Simulation summary

r²SCAN predicts that NaCl3 (space group Pm-3n) has a minimum Cl–Cl interatomic distance of 2.73 Å and a Na–Cl nearest-neighbor distance of 3.05 Å.
r²SCAN gives Pd3Sb (space group I4/mmm) a real relative permittivity (n² − k²) at 633 nm of -10 and an ε″(633 nm) of 26.
r²SCAN predicts that CrNiMg6O8 (space group P4/mmm) has an average spin moment ms per Ni site including the moments it induces of 1.72 Bohr magnetons and an average spin moment ms per Cr site including the moments it induces of 3.78 Bohr magnetons.
HSE06 predicts that AlVCl6 (space group C2/c) has a maximum magnitude of the atomic-sphere moment μ(V) of 1.74 Bohr magnetons.
HSE06 gives HgSn2Br6 (space group C2/m) a computed Eg of 2.64 eV.
r²SCAN + SOC gives NaYPO4F (space group C2/m) a magnitude of the valence-band spin splitting of 0.00 meV, an α (VB spin splitting) of 0.00 eV Å, a CB spin splitting of 0.00 meV and a conduction-band spin-splitting coefficient α of 0.00 eV Å.
r²SCAN+rVV10 predicts that Zr3TeI7 (space group P3m1) has a computed Eg of 0.69 eV.
r²SCAN predicts that GaNi5S (space group P4/mmm) has an electric field gradient Vzz at Ga of -1.32 ×10²¹ V/m², an asymmetry parameter η of the Ga EFG tensor of 0.00, a magnitude of the Ga quadrupole coupling constant of 5.47 MHz, a max. NQR freq. (Ga) of 2.74 MHz, an electric field gradient Vzz at S of 2.29 ×10²¹ V/m² and an asymmetry parameter η of the S EFG tensor of 0.00.
r²SCAN gives RbH3S2O8 (space group P2_1/c) a shear modulus μ of 7.8 GPa, a Young's modulus of elasticity of 20.2 GPa, a Poisson's ratio of 0.29, a theoretical density of 2.58 g cm⁻³, a bulk modulus of 15.7 GPa and a universal anisotropy index (5G_V/GR + KV/KR − 6) of 0.48.
r²SCAN+rVV10 predicts that In2MgTlBr5 (space group Cmc2_1) has a Tl 6s orbital occupancy per atom of 1.9, a centroid of the occupied Tl 6s PDOS (E_VBM = 0) of -4.38 eV, a Tl 6p orbital occupancy per atom of 0.9, an In 5s orbital occupancy per atom of 1.8, a centroid of the occupied In 5s PDOS (E_VBM = 0) of -2.52 eV and an In 5p orbital occupancy per atom of 1.0.
r²SCAN shifted to the HSE06 gap predicts that Cu3PbTeO7 (space group Pnma) has a RI at 589 nm (along a) of 2.26, a real part of the refractive index for E ∥ b at 589 nm of 2.36 and a refractive index at 589 nm for light polarized along c of 2.34.
r²SCAN shifted to the HSE06 gap gives Ag2NbO6P (space group C2/m) a photon energy hν at the 1 per micron onset of direct absorption of 4.35 eV, a computed onset–gap separation (E_onset − E_gap) of 0.29 eV, a photon energy hν at the 10 per micron onset of direct absorption of 4.90 eV, a direct optical absorption coefficient α at λ = 589 nm of 0.00 per μm and an ideal solar cell efficiency η (thickness L = 0.5 μm, direct absorption) of 0.0 %.
r²SCAN+rVV10 gives AuSrBaSb (space group F-43m) a single-crystal elastic constant C11 of 78.8 GPa, a single-crystal elastic constant C12 of 19.8 GPa and a single-crystal elastic constant C44 of 16.1 GPa.
r²SCAN gives STAS (TaAl3Sr3Si2O14) an electric field gradient Vzz at Si of -2.38 ×10²¹ V/m² and an asymmetry parameter η of the Si EFG tensor of 0.00.
r²SCAN gives La4CoPd3 (space group Pmm2) a cell volume per atom of 24.9 Å3/atom.
r²SCAN+rVV10 gives PaSc2LiSe6 (space group R3) a Sc–Se nearest-neighbor distance of 2.66 Å, a Li–Se nearest-neighbor distance of 2.71 Å and a Pa–Se nearest-neighbor distance of 2.76 Å.
r²SCAN+rVV10 shifted to the HSE06 gap predicts that C21H14N2O (space group P2_1) has an index of refraction at 44° to the a-axis for a wavelength of 589 nm of 1.90, a real part of the refractive index for E ∥ b at 589 nm of 1.93 and a 589 nm refractive index for polarization 42° off the c-axis of 2.21.
r²SCAN predicts that AlGaZr4C2 (space group P-6m2) has a single-crystal elastic constant C11 of 278 GPa, a single-crystal elastic constant C12 of 69.3 GPa, a single-crystal elastic constant C13 of 68.9 GPa, a single-crystal elastic constant C33 of 237 GPa and a single-crystal elastic constant C44 of 91.3 GPa.
r²SCAN predicts that AgHg2AsO4 (space group Pbam) has an effective hole mass along the crystallographic c axis of 0.48 m_0, a mh* (∥ b) of 1.1 m_0 and an effective hole mass parallel to a of 1.8 m_0.
HSE06 predicts that W2ZrO8 (space group Pmn2_1) has a computed Eg of 4.95 eV. As measured, W2ZrO8 (P213) has a band gap of 4.0 eV (powder).
r²SCAN predicts that Pd6CrV (space group P4/mmm) (remark: metallic, and in good metals electrons carry most of the heat) has a K/G of 2.64, a longitudinal elastic wave velocity (vl) of 5.00 km/s, a transverse wave speed cT of 2.51 km/s, a vm of 2.81 km/s, a Debye temperature of 342 K and a minimum lattice thermal conductivity of 0.93 W/mK.
r²SCAN predicts that AlPdCoTi (space group F-43m) has a Ti 3d orbital occupancy per atom of 2.9, a titanium 3d band centre (filled states only, Fermi level at zero) of -2.38 eV, a Co 3d orbital occupancy per atom of 7.8, a cobalt 3d band centre (filled states only, Fermi level at zero) of -2.45 eV, a Pd 4d orbital occupancy per atom of 9.2 and a palladium 4d band centre (filled states only, Fermi level at zero) of -4.44 eV.
r²SCAN+rVV10 predicts that Er4O3Br4 (space group Pmm2) has an average electron effective mass of 0.83 m_0.
r²SCAN gives Rb2CdCr2O8·2H2O (space group P-1) a single-crystal elastic constant C44 of 9.1 GPa, a single-crystal elastic constant C55 of 20.9 GPa, a single-crystal elastic constant C66 of 11.2 GPa, a single-crystal elastic constant C14 of 4.1 GPa, a single-crystal elastic constant C15 of 2.3 GPa and a single-crystal elastic constant C16 of -7.5 GPa.
r²SCAN predicts that RhLiCs2H6 (space group P-3m1) has a computed Eg of 3.48 eV.
r²SCAN predicts that PtRu3V2 (space group I4_1/amd) has an imaginary dielectric function ε2 (interband only) at 0.5 eV of 127, an imaginary dielectric function ε2 (interband only) at 0.75 eV of 91, an imaginary dielectric function ε2 (interband only) at 1 eV of 66, an imaginary dielectric function ε2 (interband only) at 1.25 eV of 66, an imaginary dielectric function ε2 (interband only) at 1.5 eV of 54 and an imaginary dielectric function ε2 (interband only) at 2 eV of 41.
r²SCAN+rVV10 predicts that Y7FeCl12 (space group R-3) has an avg. Bader charge (Y) of 1.77 e, an avg. Bader charge (Fe) of -2.81 e and an avg. Bader charge (Cl) of -0.80 e.
r²SCAN gives ZnRuLa2 (space group Amm2) an unscreened Drude plasma energy of 3.31 eV, a lowest of the three principal unscreened plasma energies of 2.56 eV, a lowest plasmon frequency of 11.19 eV, a plasmonic figure of merit −ε′/ε″ at 633 nm of 0.11, a percentage of solar radiation absorbed by an opaque slab of 40 % and a luminous transmittance of a 10 nm thick film of 22 %.
r²SCAN predicts that Li13Sn5 (space group P-3m1) has a ρλ product along the least favorable axis of 45.3 ×10⁻¹⁶ Ω m².
r²SCAN predicts that Ga2Zn2Cu7 (space group Imm2) has an unscreened Drude plasma energy of 7.00 eV, a lowest of the three principal unscreened plasma energies of 5.96 eV, a lowest plasmon frequency of 14.25 eV, a plasmonic figure of merit −ε′/ε″ at 633 nm of 1.9, a percentage of solar radiation absorbed by an opaque slab of 24 % and a luminous transmittance of a 10 nm thick film of 38 %.
r²SCAN predicts that BaMg3Pt (space group Pm-3m) has a formation energy from the elements of -0.48 eV/atom.
r²SCAN gives YMgAgZn (space group F-43m) an unscreened Drude plasma energy of 5.04 eV, a lowest plasmon frequency of 11.91 eV, a plasmonic figure of merit −ε′/ε″ at 633 nm of 0.52, a percentage of solar radiation absorbed by an opaque slab of 40 %, a luminous transmittance of a 10 nm thick film of 49 % and an average interband ε₂ between 800 and 2500 nm of 31.